Computed values

crystal, case, theory, remark, "Zn 1s binding energy shift in the initial-state approximation, relative to the Zn mean in the pristine film [eV]", "Zn 1s binding energy shift without final-state effects, relative to the same atom in the absence of the defect [eV]"
amorphous Ga-Zn-O with Ga:Zn = 2:1, "Zn atom (bonded to 5 O; to 3 O without the defect; 2.59 Å from the defect) at interstitial H (charge +1; as a hydroxyl; nearest metals Zn at 2.4 Å, Ga at 2.4 Å, Ga at 2.6 Å, Zn at 2.6 Å and Ga at 2.8 Å)", r2SCAN, "not checked against measurements; a learned potential made the glass; includes a lasting rearrangement of the glass; without the cell's charged background, about 0.2 eV higher per unit of positive charge; with the core hole its sign may differ", 0.74, -0.04
amorphous oxide with a metal composition of In:Ga:Zn = 1:3:6, "Zn atom (bonded to 4 O; 2.86 Å from the defect) at an O vacancy holding one H (charge +1; as H on metal; the missing O was bonded to 4 Zn; nearest metals Zn at 2.0 Å, Zn at 2.0 Å, Zn at 2.9 Å, Zn at 2.9 Å and Zn at 3.3 Å)", r2SCAN, "not checked against measurements; a learned potential made the glass; without the cell's charged background, about 0.2 eV higher per unit of positive charge; with the core hole its sign may differ", 0.54, 0.28
amorphous Ga-Zn-O with Ga:Zn = 1:2, "Zn atom (bonded to 4 O; 3.61 Å from the defect) at an O vacancy holding one H (charge +1; as H on metal; the missing O was bonded to 1 Ga and 3 Zn; nearest metals Ga at 1.9 Å, Zn at 2.0 Å, Zn at 2.5 Å, Zn at 2.6 Å and Zn at 3.5 Å)", r2SCAN, "not checked against measurements; a learned potential made the glass; without the cell's charged background, about 0.2 eV higher per unit of positive charge; with the core hole its sign may differ", 0.20, -0.07
amorphous InGaZnO4, "Zn atom (with a share of the trapped electrons; neighbours O at 1.98, 2.01 and 2.10 Å; nearest metal Ga at 2.50 Å; 1.64 Å from the defect) at an O vacancy with one H 2.2 Å away (charge -1; as H on metal; the missing O was bonded to 1 Ga and 2 Zn; the metals nearest to the vacant site are Zn at 1.6 Å, Ga at 1.7 Å, Zn at 1.7 Å, Zn at 2.7 Å and Zn at 3.3 Å)", r2SCAN, "not checked against measurements; a learned potential made the glass; it may ionize in a larger cell; metals trap two of the electrons, and in HSE06 such forms are almost never as stable as charge +1; without the cell's charged background, about 0.2 eV higher per unit of positive charge; with the core hole its sign may differ", 0.68, 0.81
amorphous Ga-Zn-O with Ga:Zn = 1:1, "Zn atom (bonded to 4 O; 3.70 Å from the defect) at an O vacancy (charge 0; the missing O was bonded to 2 Ga and 1 Zn; nearest metals Zn at 1.5 Å, Ga at 1.6 Å, Ga at 2.5 Å, Zn at 3.0 Å and Ga at 3.3 Å)", r2SCAN, not checked against measurements; a learned potential made the glass; with the core hole its sign may differ, -0.32, -0.26
amorphous oxide with a metal composition of In:Ga:Zn = 5:1:3, "Zn atom (bonded to 5 O; 3.29 Å from the defect) at an O vacancy holding one H (charge +1; as H on metal; the missing O was bonded to 2 In and 2 Zn; nearest metals Zn at 1.9 Å, Zn at 2.0 Å, In at 2.2 Å, In at 2.4 Å and Ga at 3.3 Å)", r2SCAN, "not checked against measurements; a learned potential made the glass; without the cell's charged background, about 0.2 eV higher per unit of positive charge; with the core hole its sign may differ", -0.12, -0.05
amorphous oxide with a metal composition of In:Ga:Zn = 1:2:1, "Zn atom (bonded to 4 O; 2.28 Å from the defect) at interstitial H (charge -1; as a hydroxyl; nearest metals Zn at 2.3 Å, Ga at 2.6 Å, In at 2.7 Å, In at 2.7 Å and In at 2.8 Å)", r2SCAN, "not checked against measurements; a learned potential made the glass; metals trap two of the electrons, and in HSE06 such forms are almost never as stable as charge +1; includes a lasting rearrangement of the glass; without the cell's charged background, about 0.2 eV higher per unit of positive charge; with the core hole its sign may differ", 0.11, 0.26
amorphous In-Zn-O with In:Zn = 1:2, "Zn atom (bonded to 5 O; 2.42 Å from the defect) at an O vacancy holding two H (charge +2; as one H on metal and a hydroxyl; the missing O was bonded to 2 In and 1 Zn; nearest metals Zn at 1.9 Å, In at 2.0 Å, In at 2.0 Å, In at 3.2 Å and Zn at 3.9 Å)", r2SCAN, "not checked against measurements; a learned potential made the glass; without the cell's charged background, about 0.2 eV higher per unit of positive charge; with the core hole its sign may differ", -0.30, -0.19
amorphous Ga-Zn-O with Ga:Zn = 1:5, "Zn atom (neighbours O at 2.00, 2.01, 2.02 and 2.16 Å; H at 1.77 Å; nearest metal Zn at 2.92 Å; 1.77 Å from the defect) at interstitial H (charge -1; as H on metal; nearest metals Zn at 1.8 Å, Zn at 1.8 Å, Zn at 2.6 Å, Zn at 2.8 Å and Zn at 2.8 Å)", r2SCAN, "not checked against measurements; a learned potential made the glass; usually not the lowest form at this charge; without the cell's charged background, about 0.2 eV higher per unit of positive charge; with the core hole its sign may differ", -0.16, -0.05
amorphous In-Ga-Zn oxide (In:Ga:Zn = 2:1:3), "Zn atom (bonded to 4 O; 3.06 Å from the defect) at an O vacancy holding one H (charge -1; as H on metal; the missing O was bonded to 2 In and 2 Zn; nearest metals In at 1.4 Å, In at 2.3 Å, Zn at 2.4 Å, Zn at 3.1 Å and Zn at 3.1 Å)", r2SCAN, "not checked against measurements; a learned potential made the glass; it may ionize in a larger cell; metals trap two of the electrons, and in HSE06 such forms are almost never as stable as charge +1; without the cell's charged background, about 0.2 eV higher per unit of positive charge; with the core hole its sign may differ", 0.31, 0.09
amorphous oxide with a metal composition of In:Ga:Zn = 1:1:2, "Zn atom (bonded to 4 O; 3.31 Å from the defect) at an O vacancy (charge 0; the missing O was bonded to 1 In and 2 Zn; nearest metals Zn at 1.6 Å, Zn at 1.6 Å, In at 2.1 Å, Zn at 2.8 Å and In at 3.0 Å)", r2SCAN, not checked against measurements; a learned potential made the glass; with the core hole its sign may differ, -0.11, 0.06
amorphous In-Zn-O with In:Zn = 1:5, "Zn atom (bonded to 4 O; 3.73 Å from the defect) at an O vacancy holding one H (charge +1; as H on metal; the missing O was bonded to 1 In and 3 Zn; nearest metals In at 2.0 Å, Zn at 2.1 Å, Zn at 2.3 Å, Zn at 3.1 Å and Zn at 3.2 Å)", r2SCAN, "not checked against measurements; a learned potential made the glass; without the cell's charged background, about 0.2 eV higher per unit of positive charge; with the core hole its sign may differ", 0.17, -0.31
amorphous In-Zn-O with In:Zn = 1:1, "Zn atom (bonded to 4 O; 3.23 Å from the defect) at an O vacancy holding one H (charge -1; as H on metal; the missing O was bonded to 3 In; nearest metals In at 2.1 Å, In at 2.2 Å, In at 2.3 Å, Zn at 3.1 Å and Zn at 3.2 Å)", r2SCAN, "not checked against measurements; a learned potential made the glass; it may ionize in a larger cell; metals trap two of the electrons, and in HSE06 such forms are almost never as stable as charge +1; without the cell's charged background, about 0.2 eV higher per unit of positive charge; with the core hole its sign may differ", 0.07, -0.02
amorphous In-Zn oxide (In:Zn = 1:3), "Zn atom (bonded to 4 O; 3.42 Å from the defect) at an O vacancy holding one H (charge -1; as H on metal; the missing O was bonded to 2 In and 2 Zn; nearest metals Zn at 1.9 Å, In at 1.9 Å, Zn at 2.1 Å, In at 2.4 Å and Zn at 2.7 Å)", r2SCAN, "not checked against measurements; a learned potential made the glass; it may ionize in a larger cell; metals trap two of the electrons, and in HSE06 such forms are almost never as stable as charge +1; without the cell's charged background, about 0.2 eV higher per unit of positive charge; with the core hole its sign may differ", 0.51, -0.08
amorphous oxide with a metal composition of In:Ga:Zn = 5:1:6, "Zn atom (bonded to 4 O; 3.90 Å from the defect) at an O vacancy holding one H (charge -1; as H on metal; the missing O was bonded to 4 Zn; nearest metals Zn at 1.8 Å, Zn at 1.9 Å, Zn at 2.1 Å, Zn at 2.1 Å and Ga at 3.5 Å)", r2SCAN, "not checked against measurements; a learned potential made the glass; it may ionize in a larger cell; metals trap two of the electrons, and in HSE06 such forms are almost never as stable as charge +1; without the cell's charged background, about 0.2 eV higher per unit of positive charge; with the core hole its sign may differ", 0.12, -0.77
amorphous In-Zn-O with In:Zn = 2:1, "Zn atom (bonded to 4 O; 3.90 Å from the defect) at an O vacancy holding two H (charge 0; as two H on metals; the missing O was bonded to 4 In; nearest metals In at 1.7 Å, In at 2.4 Å, In at 2.4 Å, In at 2.8 Å and Zn at 3.7 Å)", r2SCAN, not checked against measurements; a learned potential made the glass; includes a lasting rearrangement of the glass; with the core hole its sign may differ, -0.31, 0.15